Calculated properties

ordered Hf0.5Ti0.5O2 (I41/amd, no. 141) | PBE | lowest optical phonon at the zone centre (negative if imaginary) 93.75 cm⁻¹ | mean electronic relative permittivity 4.960 | long-wavelength refractive index (mean over directions) 2.227 | birefringence (extraordinary less ordinary index) 0.193; vs measured: Hf0.5Ti0.5O2 (orthorhombic, Pbcn): refractive index = 2.2 (film, at 550 nm, annealed, XPS Hf:Ti 0.38:0.62)
B6Ba (Pm-3m, no. 221), -3.6% biaxial strain in the (110) plane, other dimensions held | PBE+D3(BJ) | lowest optical phonon at the zone centre (negative if imaginary) 201.2 cm⁻¹
Hf2MoN3 (Immm) | PET-OMat-S (machine-learned potential) | lowest optical phonon at the zone centre (negative if imaginary) -133.5 cm⁻¹
Cd4SSe3 (P3m1) | PBEsol | lowest optical phonon at the zone centre (negative if imaginary) 27.93 cm⁻¹
Hf2Zr2SnS10 (P-3m1) | PET-OMAD-S+D3(BJ) (machine-learned potential) | lowest optical phonon at the zone centre (negative if imaginary) 19.33 cm⁻¹
ordered CdS0.5Se0.5 (P-4m2, no. 115) | MACE-MPA-0 (machine-learned potential) | lowest optical phonon at the zone centre (negative if imaginary) 43.15 cm⁻¹
AlAsInSb (Pmm2, no. 25), -1.2% biaxial strain in the (001) plane | PET-MAD-S 1.6 (machine-learned potential) | lowest optical phonon at the zone centre (negative if imaginary) 58.41 cm⁻¹
H2CoO2 (P-3m1) | rev-vdW-DF2 | lowest optical phonon at the zone centre (negative if imaginary) 305.2 cm⁻¹
MgO (P42/mnm, no. 136) | PET-MAD-S 1.6 (machine-learned potential) | lowest optical phonon at the zone centre (negative if imaginary) 109.0 cm⁻¹
Al2CuNi (Cmmm, no. 65) | EAM (force field) | lowest optical phonon at the zone centre (negative if imaginary) -147.4 cm⁻¹
Ti6BSn2 (P-62m) | PET-OMat-S (machine-learned potential) | lowest optical phonon at the zone centre (negative if imaginary) 111.5 cm⁻¹
Au2CdLiRh4 (Pmmm, no. 47) | PET-OMat-S (machine-learned potential) | lowest optical phonon at the zone centre (negative if imaginary) 49.88 cm⁻¹
NiPt3Si4 (I4mm, no. 107) | MACE-MPA-0 (machine-learned potential) | lowest optical phonon at the zone centre (negative if imaginary) 66.84 cm⁻¹
SiGe7 (P-43m), -2% biaxial strain in the (110) plane | PBEsol | lowest optical phonon at the zone centre (negative if imaginary) 64.56 cm⁻¹
BrNZr, nanosheet | LDA | lowest optical phonon at the zone centre (negative if imaginary) 41.01 cm⁻¹
As4Li7Ta (C2/c, no. 15) | PET-OMat-S+D3(BJ) (machine-learned potential) | lowest optical phonon at the zone centre (negative if imaginary) 61.76 cm⁻¹
Mg2STe (P3m1), -1.2% biaxial strain in the (11-20) plane | PBE | lowest optical phonon at the zone centre (negative if imaginary) 61.99 cm⁻¹
AlB3N4 (Imm2), at 1.5 GPa | PBE+D3(BJ) | lowest optical phonon at the zone centre (negative if imaginary) -212.9 cm⁻¹
InGaSb2 (P3m1) | PBE | lowest optical phonon at the zone centre (negative if imaginary) 59.55 cm⁻¹
B6Fe4Ir4La3 (Fmm2, no. 42) | SevenNet-0 (machine-learned potential) | lowest optical phonon at the zone centre (negative if imaginary) 64.59 cm⁻¹
AlAs3Ga2 (P3m1, no. 156), -1% uniaxial strain along [11-20] | MACE-MPA-0 (machine-learned potential) | lowest optical phonon at the zone centre (negative if imaginary) 54.71 cm⁻¹
VNiSi (F-43m) | SevenNet-l3i5 (machine-learned potential) | lowest optical phonon at the zone centre (negative if imaginary) 282.9 cm⁻¹
CaMgAsBr (Pmm2) | PBE | lowest optical phonon at the zone centre (negative if imaginary) 59.68 cm⁻¹
BeHg2Te3 (Imm2, no. 44) | PET-OMat-S (machine-learned potential) | lowest optical phonon at the zone centre (negative if imaginary) 24.32 cm⁻¹